With r2SCAN+rVV10, we obtain for a free-standing ZrO2 slab (parent phase: monoclinic P21/c, orientation: (001), cation layers: 12) (clean surface) (remark: not checked against measurements) an interlayer spacing between cation layers 1 and 2 (numbered from the surface, averaged over both faces) of 2.655 angstrom, an interlayer spacing between cation layers 2 and 3 (numbered from the surface, averaged over both faces) of 2.643 angstrom, an interlayer spacing between cation layers 3 and 4 (numbered from the surface, averaged over both faces) of 2.630 angstrom, an interlayer spacing between cation layers 4 and 5 (numbered from the surface, averaged over both faces) of 2.625 angstrom, an interlayer spacing between cation layers 5 and 6 (numbered from the surface, averaged over both faces) of 2.621 angstrom and an interlayer spacing between cation layers 6 and 7 (numbered from the surface, averaged over both faces) of 2.618 angstrom.